compound & system & theory & remark & ¹⁷O quadrupolar coupling constant C_Q [MHz] & electric field gradient asymmetry parameter \\
\hline
a-InGaZnO₄ (low density, 4.75 g/cc) & O atom (bonded to 2 In and 1 Ga; 3.35 Å from the defect) at interstitial H (charge +1; as a hydroxyl; nearest metals In at 2.6 Å, In at 2.6 Å, In at 3.0 Å, Ga at 3.0 Å and Zn at 3.3 Å) & r2SCAN & such values missed their lab check; a learned potential made the glass & 4.53 & 0.21 \\